interstitial O in a stack of orthorhombic Hf0.5Zr0.5O2 between W(001) electrodes, 1.9 Å from the electrode's outer plane at interface 1, 7.5×10¹³ per cm² by PBEsol (remark: one site in one model; not checked against measurements) => formation energy at the electrode's Fermi level (against O2 molecules) -4.91 eV
interstitial H in the stack Ru(0001)/amorphous SiO$_{2}$/Ru(0001), with 1.1 additional O/nm², distance to the outermost electrode plane 1.1 Å, interface 1, sheet density 10.5×10¹³ cm⁻² by LAK (remark: one site in one model; not checked against measurements) => formation energy at the electrode's Fermi level (against H2 molecules) -0.59 eV
O on C's site in a stack of monoclinic HfO2(001) between TaC(001) electrodes, 1.1 Å from the electrode's outer plane at interface 1, at a site bonded to 1 Hf + 5 Ta, 7.5×10¹³ per cm² by HSE06 (remark: one site in one model; the defect moves or rebonds away from this site; includes another atom's leaving its site; includes a wider rearrangement of the stack; not checked against measurements) => formation energy at the electrode's Fermi level (against O2 molecules and graphite) -3.43 eV
interstitial H in a TiN(001)/a-HfO$_{2}$/TiN(001) stack with an excess of 5.2 O per nm², distance to the outermost electrode plane 2.4 Å, interface 1, sheet density 8.6×10¹³ cm⁻² by LAK (remark: one site in one model; not checked against measurements) => formation energy at the electrode's Fermi level (against H2 molecules) -0.29 eV
O_i in a TaN(001)/a-HfO$_{2}$/TaN(001) stack with 4.8 extra O atoms/nm², distance to the outermost electrode plane 2.2 Å, interface 1, sheet density 8.0×10¹³ cm⁻² by r2SCAN (remark: one site in one model; not checked against measurements) => formation energy at the electrode's Fermi level (against O2 molecules) -3.46 eV
a Ru vacancy in a stack of amorphous HfO2 between Ru(0001) electrodes, 4.2 Å inside the electrode from interface 1, at a site bonded to 12 Ru, 10.5×10¹³ per cm² by r2SCAN (remark: one site in one model; not checked against measurements) => formation energy at the electrode's Fermi level (against hcp Ru) 2.68 eV
O vacancy in amorphous Al$_{2}$O$_{3}$ stack with Ru(0001) electrodes, d = 2.1 Å from the electrode's outermost plane, interface 1, 2 Al + 1 Ru coordination, 10.5×10¹³ cm^-2 by LAK (remark: one site in one model; not checked against measurements) => formation energy at the electrode's Fermi level (against O2 molecules) 3.93 eV, scavenging energy to move this site's O into the electrode (negative if favourable) (between the electrode's inner atoms) 4.95 eV, energy to move this site's O to the nearer interface (negative if favourable) 0.94 eV
O vacancy in a stack of amorphous SiO$_{2}$ sandwiched between Mo(110) electrodes, with an excess of 1.8 O per nm², within the amorphous SiO$_{2}$ layer, d = 5.6 Å from the electrode's outermost plane, interface 1, 2 Si neighbours, 8.9×10¹³ cm^-2 by LAK (remark: one site in one model; includes a wider rearrangement of the stack; not checked against measurements) => formation energy at the electrode's Fermi level (against O2 molecules) 5.60 eV, scavenging energy to move this site's O into the electrode (negative if favourable) (between the electrode's inner atoms) 4.58 eV, energy to move this site's O to the nearer interface (negative if favourable) 1.54 eV